DFT results

According to rev-vdW-DF2, Al(CH₃)₂* + CuCl* → Al(CH₃)₂Cl* + Cu* over Al/Cu-terminated η2-CuAl(001), axes labelled so that b < c < a (remark: this method missed its lab check) has an activation barrier from the separately adsorbed reactants of 0.31 eV.
According to optB88-vdW//rev-vdW-DF2, the reaction MoBr* + H* → Mo* + HBr* on Si-terminated hexagonal MoSi2(10-11) (remark: the same calculation in rev-vdW-DF2 missed its lab check; the saddle is mainly another motion than the bond's breaking) has an activation barrier from the separately adsorbed reactants of 2.46 eV.